## tetragonal Cu4 Pt5 W1 [P4/mmm]
vdW-DF results
density of states within about 0.2 eV of the Fermi level: 0.692 states/eV per atom

## N1 Ti2 Zn1, (10$\bar{1}$0)-oriented film, thickness ≈ 13 Å
r2SCAN results
density of states within about 0.2 eV of the Fermi level: 0.633 states/eV per atom

## rhombohedral K1 S2 Ti1 [R3m], (11$\bar{2}$0) surface plane, 5.3 Å thick film
TM results
density of states within about 0.2 eV of the Fermi level: 0.361 states/eV per atom

## orthorhombic Ge1 Ni1 Pt5 Si2 [Amm2], (0 1 0) surface plane, 11.5 Å thick film
HSE06 results
density of states within about 0.2 eV of the Fermi level: 0.178 states/eV per atom